First-principles data

| compound | system | functional | q<sub>Bader</sub>(Mg) [e] | μ_Mg (Hirshfeld) [μ_B] | total magnetization [μ_B] | nearest-neighbour Mg–Se distance [Å] |
|---|---|---|---|---|---|---|
| one Mg atom on suspended single-layer 1H-MoSe<sub>2</sub> containing one Mo vacancy | at the relaxed adatom position | r²SCAN+rVV10 | 1.67 | 0.04 | 2 | 2.62 |